Simulation summary

Formula  Space group  System  Method  Remark  Calculated energy band gap [eV]
Mg2Y4MnCrB2  I4/mmm  -  HSE06  -  0.00
niobium silicide Nb3Si2  P4/mbm  (100) slab, 13.4-Å-thick slab  r²SCAN  -  0.00
Ba2CaB2S6  C2/m  -  HSE06  -  3.15
La3Ni2N3P2 (100) surface  I4/mmm  7.5-Å-thick slab  WC  -  0.00
gold indium tin antimonide Au4In2SnSb  I4/mmm  -  HISS  -  0.00
Sc3AsS2  P-3m1  -  HSE06  -  0.00
BaIrSbO6 (11-20) surface  P312  8.0-Å-thick slab  r²SCAN  doubtful: the gap is so narrow that the bands may be crossed or inverted  0.10
HfGeO4  P2_1/c  -  HSE06@PBE  -  4.44